The vacancy-Sn pair (VO–SnHf) in m-HfO2 (on the O site with 3 Hf neighbours at a mean 2.08 Å, net spin 0 μB at charge +2 and 1 μB at charge +1, in a metastable form at charge +1) was studied in HSE06 + one-dimensional multiphonon theory (remark: one charge is never the lowest (negative U); near or past the s-wave limit, so it only shows fast capture; such values missed their lab check badly, and real capture can be far faster), where its σn (direct multiphonon, 300 K, q = +2) equals 2.4e-14 cm², its σn (direct multiphonon, 150 K, q = +2) equals 1.9e-14 cm², its σn (direct multiphonon, 450 K, q = +2) equals 3.5e-14 cm², its direct multiphonon rate coefficient for electron capture at T = 300 K into the defect with initial charge q = +2 equals 2.2e-07 cm³/s and its thermal activation energy of σn near 300 K, electron capture at q = +2 equals 0.02 eV.
H_i near the interfaces of HfO2 with a SiO2 interlayer on Si(110) (1.7 Å into the amorphous SiO2 from interface 4, the lower (110) face of Si against SiO2, bonded to 1 O at charge +1, bonded to 2 Hf at charge -1) was studied in r²SCAN (remark: one site in one model; one charge is only metastable; the H stays a proton, with its electrons on the stack's own atoms; a charge may be bound only by the small cell; the same calculation in HSE06 missed its lab check), where its +1/0 trap level above the silicon valence band edge equals 1.18 eV.
CsCl-type OsAl (averaged over orientations, single crystal with fully diffuse surfaces) was studied in RPBE + a Boltzmann size-effect model (remark: not checked against measurements; its bulk resistivity comes from a calculation that missed its lab check), where its resistivity of a 5 nm wide square wire at 295 K equals 18.6 μΩ·cm, its resistivity of a 10 nm wide square wire at 295 K equals 12.6 μΩ·cm, its resistivity of a 20 nm wide square wire at 295 K equals 9.65 μΩ·cm and its resistivity of a 50 nm wide square wire at 295 K equals 7.97 μΩ·cm.
Within rev-vdW-DF2, Ru(acac)2/Ru(10-11) (acac: acetylacetonate) is found to have a q_Bader(ads) of -1.18 e, a ΔΦ_ads at an area of 1.59 nm² per adsorbate of -0.88 eV and a top harmonic vibrational frequency of the adsorbed species of 3054 cm^-1.
Within r²SCAN, a free-standing 0.43 nm diameter [100] nanowire of cubic CoSi [P2_13, cubic] (6 atoms per repeat, as Co3Si3, 300 K, current along the wire) (remark: not checked against measurements; partly reconstructed from the ideal cut; magnetic here, unlike the bulk, perhaps spuriously; functionals differ widely on its moments) is found to have a conductance in the ballistic limit (Fermi energy shifted by -0.2 eV) of 1.96 G₀, a conductance in the ballistic limit (Fermi energy shifted by -0.1 eV) of 1.99 G₀, a conductance in the ballistic limit (Fermi energy shifted by +0.1 eV) of 1.05 G₀ and a conductance in the ballistic limit (Fermi energy shifted by +0.2 eV) of 0.999 G₀.
S at the asymmetric Σ75 52.2° GB with planes (3 -4 0)/(2 -11 10) in face-centred cubic Cu (lowest arrangement found, 2.09 solute atoms per nm²) was studied in r2SCAN + Landauer transport (remark: this method missed its lab check on pure metals' clean boundaries; the solute changed the boundary's structure), where its RA_doped − RA_clean equals 0.223 fΩ m², its RA product equals 0.418 fΩ m², its average reflection probability R equals 32.8 % and its area-normalized Landauer conductance equals 0.7846 ×10¹⁵ S/m².
Li2LaTa2O7 [I4/mmm] (r2SCAN structure) was studied in r²SCAN, where its Fermi velocity averaged over the Fermi surface equals 5.48 ×10⁵ m/s.
Within HISS, Pd on Zn's site in wurtzite ZnO [P63mc] (net spin 2 μB at charge +2 and 3 μB at charge +1) (remark: a lower electronic state was found; from an extrapolated curve; such values missed their lab check) is found to have a lattice relaxation energy in charge state +2, starting from the relaxed structure of charge state +1 of 1.58 eV.
Within LAK on r2SCAN geometries, a Zn atom (bonded to 4 O; 3.56 Å from the defect) at an O vacancy holding two H (charge +2; as one H on metal and a hydroxyl; the missing O was bonded to 1 In, 1 Ga and 1 Zn; nearest metals Ga at 2.1 Å, Zn at 2.5 Å, In at 2.7 Å, Zn at 3.3 Å and Ga at 3.5 Å) in amorphous indium gallium zinc oxide with an atomic ratio of In:Ga:Zn = 1:3:6 (remark: such values missed their lab check; a learned potential made the glass) is found to have a ⁶⁷Zn NQCC (C_Q) of 22.3 MHz.
gaseous Fe(CO)2(NO)2⁺ (doublet, cation of: dicarbonyldinitrosyliron) was studied in ωB97X-D3(BJ), where its Fe–C distance (center to ligand) equals 2.106 angstrom, its Fe–N distance (center to ligand) equals 1.743 angstrom, its angle between two Fe–C bonds equals 120 deg, its smallest C–Fe–N bond angle equals 105 deg, its maximum C-Fe-N angle equals 106 deg and its angle between two Fe–N bonds equals 115 deg.
Within HSE06-D3(BJ)//r2SCAN+rVV10, the reaction Mo(C6H6)2 → Mo(C6H6)* + C6H6 at a full inhibitor layer of acetylacetone (enol) (bound by Hacac + NH2* → C5H7O2* + NH3; 3.4 per nm²), less one molecule per cell, on amorphous Si3N4 with 4.3 NH2 and 4.3 NH per nm² (1.16 nm² cell) (remark: not checked against measurements; a structure isn't fully relaxed; an unconfirmed saddle; its edge-sharing tetrahedra may be unusually reactive; one patch of a glass that a learned potential made; the slab has a lower form) is found to have a saddle-point energy relative to the isolated reactants of 2.13 eV and an inhibitor-induced shift in transition-state energy (inhibited minus uninhibited surface, each at its best site) of 1.05 eV.
wurtzite Al0.83Sc0.17N with 16.7% La on the cation sublattice (stress-free, one quasi-random Al32Sc8La8N48 cell) was studied in PBEsol (remark: the same calculation in r2SCAN+rVV10 missed its lab check), where its high-frequency relative permittivity ε∞ perpendicular to c equals 6.11 and its out-of-plane optical dielectric constant (parallel to c) equals 6.20.
tBuCOOH adsorbed on α-cristobalite SiO2(101) with 2.4 OSiMe3 and 2.4 OH per nm² (coverage 0.61 per nm², intact) was studied in rev-vdW-DF2//r2SCAN+rVV10 (remark: not checked against measurements; one of several forms of this termination; at best metastable, as a reacted form is lower in r2SCAN+rVV10), where its adsorption energy, defined as E(adsorbate/surface) − E(surface) − E(free adsorbate) equals -0.65 eV.
Within ωB97X-D3(BJ), gaseous CuCp(CO) (name: carbonyl(cyclopentadienyl)copper) is found to have a ZPE correction of 2.503 eV.
Within DD-PBE0, F on O's site in amorphous In-Ga oxide (In:Ga = 1:5) (at an O site originally bonded to Ga at 1.84 Å, Ga at 1.90 Å, Ga at 1.98 Å) (remark: a learned potential made the glass; not checked against measurements; one site in one model) is found to have a ΔE_rxn of O vacancy filling (½F2 reference, charge 0 → +1, EF = EC, negative when favored) of -3.64 eV and a ΔE_rxn of O vacancy filling (½F2 reference, charge +2 → +1, EF = EC, negative when favored) of -4.93 eV.
wurtzite GaN with 33.3% Sc on the cation sublattice ((0001) film at -1% biaxial strain, one quasi-random Ga32Sc16N48 cell, single domain) was studied in r2SCAN+rVV10 (remark: not checked against measurements), where its second-order elastic constant C11 equals 295 GPa, its second-order elastic constant C12 equals 150 GPa, its second-order elastic constant C13 equals 129 GPa, its second-order elastic constant C33 equals 259 GPa and its second-order elastic constant C44 equals 72 GPa.